InGaZnO₄ in the amorphous state, O atom (bonded to 3 Zn; to 1 In and 3 Zn without the defect; 3.65 Å from the defect) at an O vacancy (charge 0; the missing O was bonded to 1 In, 1 Ga and 2 Zn; nearest metals Ga at 1.8 Å, In at 2.3 Å, Zn at 2.5 Å, Zn at 2.5 Å and Zn at 3.2 Å) / LAK on r2SCAN geometries (remark: such values missed their lab check; a learned potential made the glass) / ¹⁷O NMR quadrupolar coupling parameter C_Q 3.84 MHz